First-principles data

## Cu substituting for Al at the Σ7 (321)[-111] symmetric tilt grain boundary in CsCl-type NiAl, one solute atom per 0.92 nm²
RPBE results
remark: not checked against measurements
segregation energy at the most stable site, relative to a substitutional site in bulk NiAl (negative = favorable segregation): -0.32 eV